Computed values

| compound | space group | case | functional | remark | result |
|---|---|---|---|---|---|
| MgNbZn2 | P4/mmm | (110) face, 4.1-Å-thick slab | DFT-HSE06 | doubtful | DOS within ~0.2 eV of EF 0.391 states/eV per atom |
| ScTiAl6 | P4/mmm | neutral scandium-on-aluminum antisite defect (next to 8 Al and 4 Ti), periodic cell with 32 atoms | TM | - | DOS within ~0.4 eV of EF 0.444 states/eV per atom |
| InGa2S4 | Pm | - | r2SCAN+D3(BJ) | - | heat of formation -0.7 eV per atom |
| MgBeCd4Zn2Te8 | Cm | - | MACE-MPA-0 (machine-learned potential) | - | mean atomic volume 33 Å³ per atom |
| MgNi3PdAg4 | Imm2 | - | SevenNet-l3i5 (machine-learned potential) | - | Voigt–Reuss–Hill shear modulus 34.54 GPa; modulus of elasticity (Hill average) 94.56 GPa; highest Γ-point phonon frequency of the simulation cell 280.8 cm-1; MgPd4Ag4–MgNi4Ag4 mixing energy (I4/mmm endmembers as reference) 17.52 meV/atom; ν (Hill average) 0.369; longitudinal sound velocity vl (polycrystalline) 4.337 km s⁻¹ |
| LaIr2GeP | P4/nmm | neutral Ir vacancy (5-fold site), 30-atom cell | optPBE-vdW | - | DOS within ~0.4 eV of EF 0.561 states/eV per atom |
| La7Bi3N2 | I4/mmm | neutral lanthanum vacancy (site 3 of 3), 24-atom supercell, elemental reference states | DFT-HSE06 | doubtful: it includes the strain energy of another functional's geometry | defect formation energy 1.3 eV |
| Ti6Bi2P | - | (10-10) thin film, ≈12-Å-thick layer with the outermost Ti substituted by Zr, indices in the ordered crystal's lattice basis | DFT-r2SCAN | doubtful: the average over energy may be far from the value at the Fermi level itself, and can even change the other way | DOS within ~0.2 eV of EF 0.727 states/eV per atom |
| CoNiCuAl | F-43m | Ga substituting for Al, 1 in 8 | DFT-r2SCAN | - | lattice parameter a 5.630 Å; average distance from the dopant site to its 8 nearest neighbors 2.434 Å; relative change in mean atomic volume 0.101 % |
| RbH2SeI | Pmma | substitutional sodium impurity at the rubidium site, 1 of 8 replaced | r2SCAN+SOC | doubtful: it includes the strain energy of another functional's geometry | substitutional energy 0.7 eV |
| Na2TiO3 | - | (001) film, about 8 Å thick | HSEsol | - | computed minimum vertical band gap 4.891 eV |
| Ti2IrO5 | C2/m | (001) face, 9.7-Å-thick slab | vdW-DF2 | - | ionization energy 4.5 eV |
| InGaSeS | Ima2 | - | PET-OMat-S (machine-learned potential) | - | mean atomic volume 26 Å³ per atom |
| LaY4Au5 | P4/mmm | - | DFT-PBEsol | - | heat of formation -0.8 eV per atom |
| RbRuCl6 | R-3m | - | DD-r2SCANH | - | computed largest eigenvalue gap in the neighborhood of the Fermi level 1.948 eV; computed occupied-unoccupied gap 1.948 eV; largest atomic spin magnetic moment 2.065 μ_B |
| TaWMo2S8 | Pm | - | r2SCAN+D3(BJ) | - | DOS within ~0.4 eV of EF 0.225 states/eV per atom |
| FePt2 | I4_1/amd | (001) face, 23.0-Å-thick slab | DFT-PBEsol | - | DOS within ~0.2 eV of EF 0.851 states/eV per atom; spin polarization around the Fermi energy -28.07 %; largest atomic spin magnetic moment 3.316 μ_B |
| BaSrHfNbO6 | F-43m | - | DFT-r2SCAN | doubtful | DOS within ~0.4 eV of EF 0.231 states/eV per atom |
| In2Ga6Se7S | P3m1 | neutral gallium-on-indium antisite defect (site 1 of 2), periodic cell with 48 atoms | HSE06+D3(BJ) | - | computed largest eigenvalue gap in the neighborhood of the Fermi level 1.577 eV; computed occupied-unoccupied gap 1.577 eV |
| SnSb2Te4 | R-3m | substitutional tantalum impurity at the tin site, 1 of 4 replaced | TASK | - | net spin magnetisation per cell 2.978 μ_B; largest atomic spin magnetic moment 1.828 μ_B |
| AgCuHgSnS4 | I-4 | substitutional bismuth impurity at the tin site, 1 of 4 replaced | DFT-PBEsol | - | substitutional energy 1.2 eV |
| BaSr4Ca4 | I4/mmm | neutral nitrogen interstitial, periodic cell with 27 atoms | MS-B86bl | - | DOS within ~0.4 eV of EF 1.083 states/eV per atom |
| Rb2AgCoCl6 | P-3m1 | - | PET-OMat-S (machine-learned potential) | - | compression modulus 10 GPa |
| chalcopyrite cadmium silicon diarsenide | - | substitutional mercury impurity at the cadmium site, 1 of 10 replaced | DFT-PBEsol | - | substitutional energy 0.4 eV |
| ordered Mg2.5Zn0.5Ga2 | P4/mmm | (110) face, 4.7-Å-thick slab | DFT-HSE06 | - | computed bandgap 0.0 eV |
| ordered Mg0.8Zn0.2Ag | P4/mmm | (110) face, 9.2-Å-thick slab | PET-OMat-S (machine-learned potential) | - | specific surface energy 0.8 J/m2 |
| Nb5Ga2Sb | I4/mcm | neutral niobium self-interstitial, periodic cell with 32 atoms | r2SCAN+SOC | - | DOS within ~0.4 eV of EF 0.440 states/eV per atom |
| V2CrRh5 | Amm2 | - | DFT-PBEsol | not the ground state | magnetic moment per atom 0.2 μB/atom |
| CeRuAsO | P4/nmm | - | DFT (LDA) | - | DOS within ~0.2 eV of EF 1.533 states/eV per atom; spin polarization around the Fermi energy 63.34 %; largest atomic spin magnetic moment 0.543 μ_B |
| Nb8Ni | I4/mmm | (100) face, 14.3-Å-thick slab | DFT-r2SCAN | - | electron work function 3.6 eV |
| MnAu5Cu6 | Immm | (001) surface, 17.8 Å film | DFT-r2SCAN | - | DOS within ~0.2 eV of EF 0.326 states/eV per atom; spin polarization around the Fermi energy -11.65 %; largest atomic spin magnetic moment 4.192 μ_B |
| yttrium selenide fluoride | P4/nmm | - | DFT-r2SCAN | - | lattice parameter a 3.874 Å; c 7.078 Å |